crystal & space group & system & theory & remark & binding energy (of the most stable configuration found, positive if they attract) [eV] \\
\hline
copper & Fm-3m & Al_Cu–Si_Cu defect pair, supercell, N_sites = 108 & PBEsol on rescaled r²SCAN geometries & the same calculation in r2SCAN missed its lab check on indium's pairs in Cu and Ag; may not be converged with the k-mesh & -0.006 \\